Computed values

When Rb2Li2SiO4 in P-1 is calculated with r²SCAN, the ΔH$_f$ is -2.39 eV atom⁻¹.
We ran r²SCAN on La$_3$MgAg intermetallic in Cmcm and found that its saturation magnetisation μ_0M_s is 0.039 T and its spin polarisation at the Fermi level is 5 %.